Computed values

* NbS (P63/mmc), started as wurtzite: HSEsol (remark: doubtful: it includes the strain energy of another functional's geometry) energy relative to the NiAs type structure 590.2 meV/atom